Calculated properties

Task: estimate the DFT (r2SCAN) result for the carbon–zinc complex (C_O–Zn_In) in bixbyite diindium trioxide (charge state +3, at the In site coordinated by 6 O at 2.13–2.23 Å) (remark: such values missed their lab check, which had only other elements).
Answer: initial-state In 3d ΔBE referenced to the defect-free host (1 atom, distance to defect center 3.1 Å, algebraic minimum over 2 nonequivalent sites at that distance) 1.19 eV, In 3d BE shift vs. defect-free bulk in the initial-state approximation (single atom 3.1 Å from the defect centre, higher-valued of 2 environments at this distance) 1.37 eV, initial-state chemical shift of the indium 3d binding energy for one atom 3.3 Å from the centre of the defect, referenced to the perfect lattice 1.38 eV and ΔEB(In 3d) relative to the perfect crystal (initial state, mean of 2 atoms 3.8 Å from the defect centre) 0.80 eV